Compound & System & Functional & Migration barrier (in all three dimensions) [eV] \\
\hline
C & V migration by the interstitial mechanism, diamond-cubic, charge +1 & RPA+ on r2SCAN's orbitals & 3.13 \\